Simulation summary

When a neutral Nb-on-Ru antisite defect (next to 8 Nb and 6 Ru) in tetragonal Nb₄Ru₅Zn [No. 123] (40-atom cell, from the pure elements) is calculated with MACE-MPA-0 (machine-learned potential), the formation energy is -0.18 eV.

When a neutral La-on-Rh antisite defect in hexagonal La₂RhSi₃ [No. 191] (24-atom cell, from the pure elements) is calculated with PET-OMAD-S (machine-learned potential), the formation energy is 2.76 eV.

When a neutral Pb-on-Sn antisite defect in orthorhombic CaO₆PbSn₂ [No. 38] (30-atom cell, from the pure elements) is calculated with SevenNet-l3i5+D3(BJ) (machine-learned potential), the formation energy is 2.57 eV.

We ran vdW-DF-cx on a neutral Li-on-Ag antisite defect in tetragonal AgCl₂Li [No. 122] (32-atom cell, from the pure elements) (remark: doubtful: it includes the strain energy of another functional's geometry) and found that its formation energy is -3.03 eV.

We ran rVV10 on a neutral S-on-Se antisite defect (site 2 of 3) in trigonal Mo₂S₅Se₃Ta₂ [No. 156] (48-atom cell, from the pure elements) and found that its formation energy is -0.51 eV.

When a neutral Fe vacancy in orthorhombic Cu₂Fe₂La₃Si₄ [No. 71] (33-atom cell, from the pure elements) is calculated with DFT-HSE06 (remark: doubtful: it includes the strain energy of another functional's geometry), the formation energy is 0.45 eV.

When a neutral Sb vacancy (next to 1 B) in monoclinic BIn₄Sb₅ [No. 8] (30-atom cell, from the pure elements) is calculated with DFT-HSE06 (remark: doubtful: it includes the strain energy of another functional's geometry), the formation energy is 2.42 eV.

When a neutral Ge vacancy in tetragonal CuGeHfSi [No. 129] (32-atom cell, from the pure elements) is calculated with SevenNet-l3i5 (machine-learned potential), the formation energy is 0.81 eV.

When a neutral S vacancy (site 2 of 4) in TaSn3S8 [P2/m] (24-atom cell, from the pure elements) is calculated with rVV10, the formation energy is 1.49 eV.

When neutral interstitial Pb in orthorhombic Ba₃O₉PbTi₂ [No. 38] (30-atom cell, from the pure elements) is calculated with DFT-PBEsol (remark: doubtful: the cell, or its vacuum, may be too small for this result), the formation energy is 7.96 eV.

We ran DFT-HSE06 on a neutral Pd-on-Pt antisite defect in orthorhombic AgMgPdPt [No. 47] (32-atom cell, from the pure elements) (remark: doubtful: it includes the strain energy of another functional's geometry) and found that its formation energy is -0.05 eV.

When a neutral Rh interstitial in Ca2RuRh3Si4 [P-4m2] (30-atom cell, from the pure elements) is calculated with OFR2 (remark: doubtful: it includes the strain energy of another functional's geometry), the formation energy is 1.20 eV.

We ran DFT-HSE06 on a neutral Ga-on-Zn antisite defect (4-fold site) in tetragonal Ba₂Ga₄PdZn₃ [No. 115] (30-atom cell, from the pure elements) (remark: doubtful: it includes the strain energy of another functional's geometry) and found that its formation energy is -0.42 eV.

When neutral interstitial Ti in rhombohedral InS₆Ti₃ [No. 148] (40-atom cell, from the pure elements) is calculated with PET-MAD-S 1.6 (machine-learned potential), the formation energy is -0.46 eV.

We ran DFT-r2SCAN on a neutral Pt-on-Ir antisite in Ir2Co2PtAl5 [C2/m] (30-atom cell, from the pure elements) and found that its formation energy is 0.00 eV.

When a neutral Fe vacancy (site 2 of 2) in orthorhombic Fe₆Ga₆Mn [No. 71] (26-atom cell, from the pure elements) is calculated with SevenNet-0 (machine-learned potential), the formation energy is 0.92 eV.

We ran MACE-MPA-0 (machine-learned potential) on a neutral Ti vacancy (next to 5 Ge, 2 Nb, 5 Si and 2 Ti) in monoclinic Ge₅NbSi₃Ti₃ [No. 3] (36-atom cell, from the pure elements) and found that its formation energy is 3.12 eV.

We ran rVV10 on a neutral Se vacancy (site 1 of 2) in trigonal Hf₂NbSe₂Te₄ [No. 156] (36-atom cell, from the pure elements) and found that its formation energy is 3.87 eV.

When a neutral Fr vacancy in cubic AsBr₆Fr₂Na [No. 225] (40-atom cell, from the pure elements) is calculated with optPBE-vdW, the formation energy is 5.15 eV.

We ran r²SCAN+rVV10 on a neutral P vacancy (next to 3 Al and 1 Ga) in monoclinic Al₃GaIn₂P₆ [No. 6] (24-atom cell, from the pure elements) and found that its formation energy is 4.36 eV.

We ran MACE-MPA-0 (machine-learned potential) on a neutral Ru vacancy in RuCo4Ni2 [I4mm] (35-atom cell, from the pure elements) and found that its formation energy is 0.78 eV.

When a neutral P vacancy in triclinic F₂MgMnO₈P₂V [No. 2] (30-atom cell, from the pure elements) is calculated with DFT-PBEsol, the formation energy is 6.66 eV.

We ran DFT-PBEsol on a neutral Ti-on-Ta antisite defect in tetragonal Sb₂TaTi₅ [No. 115] (32-atom cell, from the pure elements) and found that its formation energy is -0.46 eV.

We ran DFT-PBEsol on a neutral Ta vacancy (next to 8 Ta) in tetragonal Ta₃Ti [No. 123] (32-atom cell, Ti-rich) and found that its formation energy is 2.66 eV.

When a neutral Ag vacancy (site 3 of 3) in triclinic Ag₅La₄Pd₂ [No. 2] (33-atom cell, from the pure elements) is calculated with rev-vdW-DF2 (remark: doubtful: it includes the strain energy of another functional's geometry), the formation energy is 0.50 eV.

We ran optB88-vdW on neutral interstitial Nb in cubic NNbTi₃ [No. 221] (35-atom cell, from the pure elements) (remark: doubtful: it includes the strain energy of another functional's geometry) and found that its formation energy is 4.61 eV.

We ran vdW-DF2 on a neutral Br vacancy (6-fold site) in orthorhombic Br₃ClGeRb₂ [No. 71] (35-atom cell, from the pure elements) (remark: doubtful: it includes the strain energy of another functional's geometry) and found that its formation energy is 2.33 eV.

We ran DFT-HSE06 on a neutral Ti vacancy (site 1 of 4) in monoclinic C₄Nb₃Ti₅ [No. 8] (24-atom cell, from the pure elements) (remark: doubtful: it includes the strain energy of another functional's geometry) and found that its formation energy is 4.72 eV.

When neutral interstitial Sn in cubic Ba₄O₁₂Sn₃Sr [No. 229] (40-atom cell, from the pure elements) is calculated with DFT-PBEsol (remark: doubtful), the formation energy is -2.18 eV.

When a neutral O interstitial in Ba2Mg3Zn [R-3m] (24-atom cell, from the pure elements) is calculated with DFT-r2SCAN, the formation energy is -4.92 eV.

We ran DFT-r2SCAN on a neutral Ga-on-Al antisite defect in orthorhombic AlGa₂N₃ [No. 20] (48-atom cell, from the pure elements) and found that its formation energy is 1.94 eV.

When a neutral P-on-Nb antisite defect (site 3 of 3) in monoclinic As₃Nb₄P₃Ta₂ [No. 5] (36-atom cell, from the pure elements) is calculated with DFT-PBEsol, the formation energy is 3.77 eV.